First-principles data

Formula, Space group, System, Method, Remark, Result, experimental value
Mg2Pd, Fd-3m, -, r²SCAN+rVV10, -, B_0 77 GPa, -
BaSn₂Bi, No. 123, -, r²SCAN+rVV10, -, avg. imaginary dielectric constant from band-to-band transitions (800–2500 nm) 46.5; average 700–1350 nm optical absorption per particle volume for a small spherical nanoparticle in water 2.62 μm² per μm³; average 400–700 nm optical absorption per particle volume for a small spherical nanoparticle in water 15.0 μm² per μm³, -
Ti₄Fe₂As₃, No. 38, -, r²SCAN, -, ρ 6.65 g/cm^3; energy relative to the most stable decomposition products 47 meV per atom; cohesive energy (E_coh) 4.83 eV per atom; total density of states (TDOS) at E_F 0.43 per eV per atom, -
Sc₆GeSe₅, No. 12, -, r²SCAN, -, net spin moment 0.00 Bohr magnetons per atom, -
Hf₂CS MAX phase, -, (0001)-oriented surface, r²SCAN, -, specific surface energy 1.63 J/m2, -
Li₂MgGeTe₄, No. 82, -, HSEsol, -, formation energy -0.70 eV per atom, -
Nd2Zn2Ga3, Cmcm, -, linear response in r²SCAN, -, electron-phonon mass enhancement parameter λ at the r2SCAN level 0.37, -
LiLa₂TaO₆, No. 14, (010)-oriented surface, r²SCAN, -, specific surface energy 1.02 J/m2, -
rhombohedral graphite (carbon), No. 166, -, r²SCAN+rVV10, -, B_0 164 GPa, "C (diamond, Fd-3m): bulk modulus = 442 GPa"
La₅GeTe₄, No. 87, -, "Ziman's formula (on r²SCAN's electron-phonon coupling, with PBEsol's spin-orbit correction)", -, "temperature coefficient of the phonon-limited resistivity at 300 K (r2SCAN, with any spin-orbit correction) 0.346 % per K", -
NaAu₃O₄, No. 14, -, r²SCANh, -, net spin moment 0.00 Bohr magnetons per atom, -
Ho₅AsS₅, No. 12, -, r²SCAN, -, lowest principal value of ρ_e-ph at 300 K from r2SCAN with any correction for spin-orbit interaction 20.63 micro-ohm cm, -
β-VTeO₄, -, -, r²SCAN+U+rVV10, -, "four-phonon contribution to the total scattering rate of heat-carrying phonons at 300 K (BTE, r2SCAN+U) 5.9 %; thermal-conductivity-weighted median phonon mean free path Λ_50 at 300 K (Boltzmann transport, r2SCAN with Hubbard U) 32.4 nm", -
Mg₆Se₅S, No. 157, -, r²SCAN, -, average volume per atom 25.7 Å^3/atom, -
orthorhombic distrontium germanide, No. 62, temperature: 600, Boltzmann equation in r²SCAN, -, "directionally averaged lattice thermal conductivity κ_L at 600 K from the r2SCAN phonon BTE 0.71 W/m·K; lowest principal lattice thermal conductivity at 600 K from the phonon Boltzmann equation with r2SCAN force constants 0.68 W/m·K; κ_L,max/κ_L,min at 600 K (r2SCAN, BTE) 1.10; average phonon broadening relative to mode frequency at 600 K from the BTE with the r2SCAN functional 5.75 %; r2SCAN BTE coherent share of κ_lat at 600 K 33.70 %", -
holmium pyrogermanate pyrochlore, -, -, r²SCAN, 4f levels left out, calculated energy band gap 4.17 eV, -
TeSe5, C2, -, "AMSET without the carriers' screening of phonons (r²SCAN's bands fitted to HSE06's, with spin-orbit coupling)", -, "electron mobility at 300 K (AMSET) 336 cm² V⁻¹ s⁻¹; thermoelectric power from AMSET for 10¹⁹ electrons/cm³ at 300 K -174 uV/K; AMSET electron mobility along the second-best axis at 300 K 286 cm² V⁻¹ s⁻¹; intrinsic electron–polar-phonon scattering rate at 300 K 13.4 per ps; relative contribution of polar optical phonons to electron scattering in the pure crystal at 300 K 59 %; σ (AMSET, n_e = 10¹⁹ cm⁻³, T = 300 K) 344 S/cm", -
ScV₂Al₄, No. 139, (101)-oriented surface, r²SCAN, -, specific surface energy 1.87 J/m2, -
LaCrPO₆, No. 9, -, r²SCAN+U, -, formation energy -2.70 eV per atom, -
Ba2La2Cu2Ti2O11, P4/mmm, -, HSE, -, calculated direct band gap 3.28 eV, -
Ag₂InAlO₄, No. 164, -, "derived from AMSET without the carriers' screening of phonons (r²SCAN's bands fitted to HSE06's, with spin-orbit coupling), and from the phonons' Boltzmann equation (r²SCAN)", -, "figure of merit zT at 600 K and optimal hole doping, with κ_l scaled from its 300 K value 0.137", -
Zr₂Ir₃Si₅, No. 72, -, "r²SCAN, intrinsic part, bands filled at 300 K", -, "σ_SH (r2SCAN, spin ∥ spin current) 197 ħ/e S/cm; spin-Hall conductivity (SHC) at the r²SCAN level -4 ħ/e S/cm", -
TiTaSi, No. 70, -, r²SCAN, -, "energy width of the hyperbolic regime 0.00 eV; C*_ab 1; L* colour parameter 77.4; a* 1; b* color value (+ yellow, − blue) -1; minimum plasma energy over polarizations 2.11 eV", -
chalcopyrite ZnSnP2, I-42d, (103) surface, r²SCAN+rVV10, -, specific surface energy 1.05 J/m2, -